r2SCAN+U run on EuMn₂As₂ (#164) finished: Curie–Weiss temperature = -659 K
r2SCAN+U run on MnTiTeO₆ (#163) finished: Curie–Weiss temperature = -15 K